Calculated properties

| Crystal | System | Functional | Remark | E<sub>seg</sub>,min (from a bulk Mo substitutional site, negative if bound) [eV] |
|---|---|---|---|---|
| Re at the bcc Mo Σ13 (431)[-111] symmetric tilt boundary | A = 1.01 nm² per solute | PBEsol | the same calculation in r2SCAN missed its lab check | -0.34 |